Computed values

1. ScAlNb2Te6 (P3m1): r2SCAN+rVV10 volume 28 Å³/atom
2. Ga3Cu5 (Pmm2, No. 25): DFT-PBEsol volume 13 Å³/atom
3. ordered Ta0.5Nb0.5Sb (C2/m, No. 12): r2SCAN+rVV10 volume 21 Å³/atom
4. WRu2O7 (P21/c, No. 14): r2SCAN+rVV10 volume 11 Å³/atom
5. InRuCa3P4 (Cmc21, No. 36): DFT-r2SCAN volume 22 Å³/atom
6. LuMgTiH7 (P-1): r2SCAN+rVV10 volume 8 Å³/atom
7. W2SrO6 (P4/mmm, No. 123): DFT-r2SCAN volume 13 Å³/atom
8. Ta2O3 (R-3, No. 148): DFT-r2SCAN volume 14 Å³/atom